According to r2SCAN+D4, Br1 O5 Sc1 Zr2 in No. 59 (remark: without LO-TO splitting) has an ω_max(Γ) of 653 1/cm.
At the HSE06 level, Ca1 F1 N1 Zn1 in No. 129 shows a net magnetic moment μ of 0.00 μB/atom.
At the r2SCAN level, Ge1 Hf1 in No. 63 shows a V/N of 19.1 Å³ per atom.
According to r2SCAN, As1 Ge1 La1 O6 in No. 149 has a density of 5.74 g/cc, an E_hull (compound itself excluded from the hull) of 47 meV atom⁻¹ and an energy of cohesion of 5.38 eV per atom.
According to r2SCAN, N3 Th1 V1 in No. 161 has a V/N of 11.9 Å³ per atom.
At the phonons alone in r2SCAN, at 300 K level, C1 N1 Zr2 in No. 166 shows a r2SCAN electron mean free path at room temperature of 8.7 nm.
At the r2SCAN level, Cd2SnBr6 in P-31m shows a density of 4.86 g/cc, an E_hull (compound itself excluded from the hull) of 36 meV atom⁻¹ and an energy of cohesion of 2.44 eV per atom.
At the Boltzmann equation in PET-MAD, on a structure that the potential relaxed and DFT didn't level, lithium metatitanate (Li2TiO3) in No. 36 (temperature: 300) shows a ratio of coherences' conductivity κ_C to total lattice thermal conductivity at room temperature (Boltzmann equation, machine-learned force field) of 3 %, a 4-phonon scattering normalised by total scattering for heat-transporting modes at room temperature (phonon Boltzmann equation, MLFF) of 5 % and a MLIP-BTE mean free path Λ_50 at 50% thermal conductivity accumulation at room temperature of 29.1 nm.